First-principles data

crystal  space group  method  wavenumber of the lowest-lying optical phonon at the Brillouin zone centre (negative if imaginary) [cm⁻¹]
Ir₃FeNb₂  Cmmm  PBEsol  72.52